Computed values

GaAl2 (I4/mmm, #139), at 4 GPa by revPBE => calculated E_g 0.0 eV
MoSTe (R3m, #160), +1.2% biaxial strain in the (0001) plane by HSE06@PBE => calculated E_g 0.7 eV